DFT results

Formula & Space group & System & Functional & Volume [Å³/atom] \\
\hline
tetragonal ordered Hf₀.₅Ti₀.₅GeO₄ & I4̄, No. 82 & under biaxial strain of +1.6% in the (001) plane & vdW-DF2 & 10.9 \\